Simulation summary

Calculations on a Zn atom (bonded to 4 O at 1.92 to 2.05 Å) in amorphous Ga-Zn mixed oxide with a molar Ga-to-Zn ratio of 5:1 (non-defective cell, melt-quench realization 2) with r2SCAN with semicore states (remark: such values missed their lab check; a learned potential made the glass) yield a C_Q(⁶⁷Zn) of 46.3 MHz.

With DFT (r2SCAN), we obtain for a Zn atom (bonded to 4 O; 3.77 Å from the defect) at interstitial H (charge +1; as a hydroxyl; nearest metals Ga at 2.3 Å, Ga at 2.7 Å, Zn at 2.7 Å, In at 2.8 Å and Zn at 3.0 Å) in a-InGaZnO4 model prepared by cooling at 270 K/ps (remark: such values missed their lab check; a learned potential made the glass) a C_Q(⁶⁷Zn) of -25.7 MHz and an asymmetry parameter η of the electric field gradient tensor of 0.81.

With DFT (r2SCAN), we obtain for a Zn atom (bonded to 4 O; 2.32 Å from the defect) at interstitial H (charge +1; as a hydroxyl; nearest metals Zn at 2.3 Å, In at 2.5 Å, Zn at 2.6 Å, In at 2.6 Å and In at 2.8 Å) in a-In–Ga–Zn–O with cation ratio In:Ga:Zn = 2:2:1 (remark: such values missed their lab check; a learned potential made the glass) a C_Q(⁶⁷Zn) of 16.8 MHz and an asymmetry parameter η of the electric field gradient tensor of 0.51.

With HSE06 on r2SCAN geometries, we obtain for a Zn atom (bonded to 4 O at 1.95 to 2.02 Å) in a-In–Ga–Zn–O with cation ratio In:Ga:Zn = 4:2:3 (non-defective cell, melt-quench realization 5) (remark: such values missed their lab check; a learned potential made the glass) a C_Q(⁶⁷Zn) of 19.4 MHz.